Calculated properties

W on Ge's site in Ge4Se3S (space group P-1) (an ordered alloy, on the 2i site with 1 S + 2 Se neighbours at a mean 2.53 Å) was studied in r2SCAN+rVV10, where its dNN(W–S) at q = +1 equals 2.43 Å, its magnitude of the W displacement from its lattice site for defect charge +1 equals 0.83 Å, its dNN(W–S) at q = 0 equals 2.45 Å, its magnitude of the W displacement from its lattice site for defect charge 0 equals 0.86 Å, its dNN(W–S) at q = -1 equals 2.46 Å and its magnitude of the W displacement from its lattice site for defect charge -1 equals 0.90 Å.